First-principles data

rev-vdW-DF2 predicts that the band of the antisymmetric Si-H stretch of SiH2 bonded to Cl and Ge (one mode per cell) at the reacting site after the step SiH2Cl2(g) → SiH2Cl* + Cl* (at the two atoms of one dimer (bare Si and bare Ge)) on otherwise H-covered Si(001)-2×1 (2.4 nm² cell) (remark: the product may have lower forms) has a ν̃_harm of 2139 cm-1.